According to PBEsol, CaNb2O5 (No. 59) has a cell volume per atom of 13 Å3/atom.